Crystal & Symmetry & System & Theory & Remark & Result \\
\hline
AlP & F$\bar{4}$3m & Zn on Al's site at the Al core of the 30° Shockley partial, Burgers vector 1/6⟨112⟩, line along ⟨110⟩, glide plane (111), core structure: glide set, with its core atoms paired along the line, one defect per 15.5 Å of line & HSE06 on r2SCAN geometries & not checked against measurements; includes the potential of a charged line, which depends on the cell & transition level above the bulk valence band (+1/-1, at the core) 1.88 eV \\
a-InGaO (In:Ga = 2:1) & - & O atom (bonded to 2 In and 2 Ga; 2.55 Å from the defect) at an O vacancy holding one H (charge -1; as H on metal; the missing O was bonded to 2 In and 1 Ga; nearest metals Ga at 1.9 Å, In at 2.1 Å, In at 2.3 Å, In at 3.2 Å and Ga at 3.3 Å) & LAK on r2SCAN geometries & such values missed their lab check; a learned potential made the glass; metals trap two of the electrons, and in HSE06 such forms are almost never as stable as charge +1 & quadrupole coupling C_Q of ¹⁷O -3.15 MHz \\
reaction Ru(cod)(CO)3* → Ru(CO)3* + cod* on Ru(0001) precovered with 7.5 NH per nm² & - & 1.59 nm² cell, cod: 1,5-cyclooctadiene & optB88-vdW//rev-vdW-DF2 & the same calculation in rev-vdW-DF2 missed its lab check on clean surfaces' barriers; it may split as it lands; the layer has a lower arrangement that the search missed; only an estimate, as no saddle converged & activation barrier from the adsorbed reactant 2.12 eV \\
a-La$_{2}$O$_{3}$ on a-HfO$_{2}$ & - & O atom (bonded to 3 La at 2.29 to 2.57 Å; 2.2 Å from the defect's centre; 5.2 Å into the amorphous La2O3 from the interface) at an O vacancy (charge +2; 3.5 Å into the amorphous La2O3 from the interface) in a stack & PBEsol ΔSCF on HSE06 geometries & atoms' shifts narrowly missed their lab check; one small model of the interface; includes a wider rearrangement of the stack & core-level O 1s binding-energy shift (relative to the mean line inside the amorphous La2O3 without the defect) -0.15 eV; initial-state part of the O 1s shift (relative to the mean line inside the amorphous La2O3 without the defect) -0.01 eV; final-state (screening) part of the O 1s shift (relative to the mean line inside the amorphous La2O3 without the defect) -0.14 eV \\
NO on the Si/Ti-terminated C54 TiSi$_{2}$(131) surface (a < b < c setting) & - & - & r2SCAN+rVV10//rev-vdW-DF2 & the same calculation in rev-vdW-DF2 missed its lab check & adsorption energy (negative if bound) -3.80 eV; formation energy (against NH3(g), H2O(g) and H2(g)) 0.66 eV \\
TMS-silylated amorphous SiO$_{2}$ with 2.1 O-SiMe3 and 2.1 OH per nm² & - & C atom (in C5H8O2; bonded to 3 H and C; one of 2 alike) of reacted acetylacetone (enol) (turned into C6H11O2 (with CH3 from the slab, on Si)), coverage 0.69 per nm² & r2SCAN+rVV10 & one small patch, and a learned potential made the glass; the surface is metastable, as it has a lower form; other products may be lower & bond length C-H 1.09 Å; bond length C-C 1.53 Å; height above the adsorbate-free surface's top heavy atom 1.4 Å \\
Fe on Pd's site in free-standing monolayer PdSe2 (pentagonal) & - & - & HSE06 & a hybrid suits the metal reservoir poorly; not checked against measurements & formation energy when neutral (from bcc Fe and fcc Pd) 0.78 eV \\
hydroxylated wurtzite ZnO(0001) surface with 5.6 OH per nm² in bridge sites & - & C atom (in C4H9O; bonded to 3 H and C; one of 3 alike) of the adsorbed product of the step OH* + tBuOH → OtBu* + H2O, coverage 0.92 per nm² & HSE06 ΔSCF on r2SCAN+rVV10 geometries & not checked against measurements; the slab has an unscreened polarization field; the product may have lower forms & core-level C 1s binding-energy shift (relative to C bonded to 3 H and C in gaseous tBuOH) -1.98 eV \\
bilayer of GaSe-type GaInS2 (S-In-Ga-S from the bottom) on GaSe-type GaInS2 (S-Ga-In-S from the bottom) sliding from AbbA BccB to AbbA CaaC stacking & - & sites lettered from the bottom, anions in capitals & LDA & not checked against measurements & 2D elastic constant C11 of one layer 76.4 N/m; 2D elastic constant C12 of one layer 20.7 N/m \\
gas-phase dissociative ionization e⁻ + SbCl2(NEt2) → SbCl2 + NEt2⁺ (rearranged) + 2 e⁻ & - & - & r2SCAN-D4//ωB97X-D3(BJ) & not checked against measurements & thermochemical threshold energy at 0 K 7.41 eV \\
ordered Hf$_{0.5}$Zr$_{0.5}$O$_{2}$ & P$\bar{1}$ & K on the Hf site, an ordered alloy & r2SCAN & - & distance from the K atom to its nearest neighbour, O (charge +1) 2.33 Å; displacement of the K atom from the lattice site (charge +1) 0.73 Å; distance from the K atom to its nearest neighbour, O (charge -1) 2.32 Å; displacement of the K atom from the lattice site (charge -1) 0.19 Å; distance from the K atom to its nearest neighbour, O (charge -2) 2.32 Å; displacement of the K atom from the lattice site (charge -2) 0.19 Å \\
molybdenum on the Ni sublattice at the Σ3 (112)[1$\bar{1}$0] symmetric tilt grain boundary in NiAl with the CsCl structure & - & 1.24 solute atoms per nm² & r2SCAN & not checked against measurements & segregation energy from the same sort of site in bulk NiAl (negative if bound) (most stable site) -0.32 eV \\